When an O atom (bonded to 1 In, 1 Ga and 2 Zn; 2.61 Å from the defect) at interstitial H (charge -1; as H on metal; nearest metals Ga at 1.6 Å, Zn at 1.8 Å, Zn at 2.9 Å, Ga at 3.1 Å and Zn at 3.5 Å) in a-InGaZnO<sub>4</sub> is calculated with r2SCAN (remark: such values missed their lab check; a learned potential made the glass; usually not the lowest form at this charge; includes a lasting rearrangement of the glass), the quadrupole coupling C_Q of ¹⁷O is -1.49 MHz and the field-gradient asymmetry η is 0.76.